DFT results

## Fr2Pd3US6 in Fmmm
r2SCAN+rVV10 results
enthalpy of formation: -1.1 eV atom⁻¹

## Y2ZrZn in P4/mmm
r2SCAN meta-GGA results
volume-normalized absorption cross section of a small nanosphere in water (400–700 nm): 17 μm²/μm³
volume-normalized absorption cross section of a small nanosphere in water (700–1350 nm): 6.0 μm²/μm³